Computed values

Q: What does PET-OMAD-S (machine-learned potential) give for ordered Sc0.8In0.2N (space group C2/m)?
A: The Voigt–Reuss–Hill shear modulus is 130.3 GPa, the Young's modulus (Voigt–Reuss–Hill average) is 319.6 GPa, the ν_VRH is 0.227, the vL (polycrystal) is 8.338 km s⁻¹, the speed of sound (shear waves, polycrystal) is 4.957 km s⁻¹ and the θD from elastic constants is 725.6 K.

Q: What does GGA-PBE give for PtCu (space group P4/mmm) (remark: doubtful)?
A: The density of states within about 0.4 eV of the Fermi energy is 0.839 states/eV per atom.

Task: estimate the rVV10 result for ω-zirconium (space group P6/mmm).
Answer: density of states within about 0.2 eV of the Fermi energy 1.015 states/eV per atom and average band velocity magnitude at EF 3.242 10⁵ m/s

Q: What does PBEsol+D3 give for a 2D sheet of Sn3S2Se4 (space group Cm) (2 ML) (remark: doubtful)?
A: The electron affinity (EA) is 5.23 eV.

Q: What does PET-OMat-S (machine-learned potential) give for a (1 0 0)-oriented orthorhombic nickel germanide surface (10.8 Å thick layer)?
A: The E_surf is 1.63 J m-2.

Task: estimate the rev-vdW-DF2 result for Pt3Se4Te2 (space group P3m1).
Answer: density of states within about 0.2 eV of the Fermi energy 0.347 states/eV per atom

Q: What does PBE+D3(BJ) give for ZrW2TaSe5S3 (space group Pm)?
A: The computed bandgap energy is 0.00 eV.

Task: estimate the GFN1-xTB (tight binding) result for a Cl_{S} center (next to 3 Zr) in MoZrS4 (space group P-6m2) (on 1 of 16 sublattice sites) (remark: doubtful: it relaxed to a cell whose proportions differ from the given one's by over 8%).
Answer: density of states within about 0.4 eV of the Fermi energy 0.295 states/eV per atom